vdW-DF2 run on β-MnS finished: lattice constant a = 5.612 Å [measured: a = 5.611 Å (sphalerite, 298 K, X-ray diffraction)]